GGA-PBE run on InAlGa2As3Sb (Cm) (remark: doubtful: it includes the strain energy of another functional's geometry) finished: energy of mixing from InGa3As3Sb and InAl3As3Sb in the Cm structure = 7.991 meV/atom